formula & system & theory & min. optical phonon freq. at Γ (imag. as negative) [cm⁻¹] \\
\hline
L12 ScGa$_3$ & - & GGA-PBEsol & 146.4 \\
CdI2-type PtSe$_2$ & +2.4% uniaxial deformation along [1$\bar{1}$00], cell otherwise fixed & PBE+D3(BJ) & 151.4 \\